Simulation summary

Calculations on the reaction NH$_{3}$ + Si(OH)(NH$_{2}$)$_{2}$(NHSiH$_{3}$) → SiH$_{3}$(NH$_{2}$) + Si(OH)(NH$_{2}$)$_{3}$ in aqueous solution (undissociated solutes at 1 mol L⁻¹ in pure water, no explicit solvent molecules) with PBE0-D3(BJ)/SMD//B3LYP-D4 (remark: checked against only a few measurements) yield a Δ$_{r}$G(25 °C) of 11.1 kJ mol⁻¹.